Within DFT (r2SCAN), the (010) face of Ge3O4 (No. 55) (20.9 Å film) is found to have a conduction band minimum below the vacuum level of 3.85 eV.

A 2D sheet of ThNI (thorium nitride iodide) was studied in DFT (PBEsol), where its IP equals 5.87 eV.

In experiments on CaSb2O6 (P-31m), the band gap is 3.6 eV (layered structure). Within GW (G0W0 from r2SCAN), PbSb2O6-type CaSb2O6 (P-31m) is found to have a calculated E_gap of 5.47 eV.

Within MVS, In2Sn7 (No. 162) is found to have a D(E) averaged from about 0.2 eV below to about 0.2 eV above EF of 0.470 states/eV per atom.